According to transition-state theory on r2SCAN+rVV10, one He atom on free-standing graphene with a six-atom hole (one ring) (remark: not checked against measurements; rough, by a factor of ten or more; no tunnelling) has a log10(k/s⁻¹) for crossing the permeation barrier, per pore, from the gas at 1 bar and 25 °C of 5.6, a log10 of the pre-exponential factor in s⁻¹ for permeation per pore from the gas at 1 bar and 25 °C of 7.5, a log10(k/s⁻¹) for crossing the permeation barrier, per pore, from the gas at 1 bar and 400 °C of 6.8 and a log10 of the pre-exponential factor in s⁻¹ for permeation per pore from the gas at 1 bar and 400 °C of 7.6.
At the HSE06 on r2SCAN+rVV10 geometries level, B-doped layered hexagonal AlN (4.17% of cation sites, layers held flat) (wz (0001) in-plane lattice, ε$_∥$ = +2%, 1 SQS, Al$_{46}$B$_2$N$_{48}$) (remark: this method missed its lab check) shows a calculated bandgap energy (counting any defect levels) of 4.63 eV.